RPBE//r2SCAN+rVV10 predicts that the etch step (*O)3Si(CH3) + HF(g) + HF(g) → (*O)3SiF + CH4(g) + HF(g) (HF replacing CH3, with a second HF as the proton's relay) on a-SiO<sub>2</sub> (4.1 Si-CH<sub>3</sub>/nm²) (at the Si that starts bonded to O at 1.61, O at 1.64, O at 1.66 and C at 1.84 Å, whose 1.84 Å bond breaks, 1.45 nm² cell) (remark: not checked against measurements; one patch of a glass that a learned potential made; one site of one small amorphous model) has an E(slab with both reactants co-adsorbed) − E(slab) − ΣE(isolated molecules) of -0.41 eV.
ωB97M-V//r2SCAN+rVV10 gives the etch step (*Si)3SiF + H2O(g) + H2O(g) → (*Si)3Si(OH) + HF(g) + H2O(g) (H2O replacing F, with a second H2O as the proton's relay) on Si(111) whose top-layer Si atoms each carry one F (1.15 nm² cell) (remark: not checked against measurements) an initial-state coadsorption energy E<sub>coads</sub> for both molecules (negative values indicate binding) of -0.73 eV, a reaction energy from the separated reactants to the separated products of 0.26 eV, a reaction energy before product desorption, relative to the separated reactants of -0.61 eV and a combined desorption energy of the two gas-phase products of 0.87 eV.